Computed values

Task: estimate the HSE result for CuAu-ordered InCuS2 (P-4m2).
Answer: K0 69 GPa
In the lab, InCuS2 (chalcopyrite, I-42d) shows a bulk modulus of 71.1 GPa.

Q: What does LDA give for rhombohedral YWN3 (R3c) (at a pressure of 10 GPa)?
A: The ⟨ε∞⟩ is 13.46 and the static refractive index n(0) averaged over directions is 3.668.

Q: What does r²SCAN give for tetragonal Sr5EuMg2Ag4 (I4/mmm)?
A: The near-Fermi-level density of states (DOS, window half-width ≈ 0.4 eV) is 1.015 states/eV per atom, the spin polarization around the Fermi energy is 26.35 %, the shear modulus (VRH average) is 12.80 GPa, the polycrystalline Young's modulus (Hill) is 33.20 GPa, the elastic tensor component C11 is 46.84 GPa and the elastic tensor component C12 is 15.60 GPa.

Task: estimate the r²SCAN result for cubic Hf2CoCu (Fm-3m).
Answer: calculated density 12.46 g/cm3, ⟨dNN⟩ 2.748 angstrom, lattice parameter along the a axis 6.347 angstrom and average distance from the Co site to its 8 nearest neighbors 2.748 angstrom